First-principles data

At the PBEsol on HSE06 geometries level, Pt on Si's site in 4H-SiC (P63mc) (4H polytype, charge -1, spin 3/2, on the hexagonal site of Si, about C3v symmetry, nucleus: Pt with 4 C at 2.07 to 2.09 Å, part of the defect and with the most spin) (remark: transition-metal guests' couplings missed their lab check; the orbital term is left out, and may be large) shows an axial ¹⁹⁵Pt hyperfine coupling b (A∥ = a + 2b) of -5.58 MHz.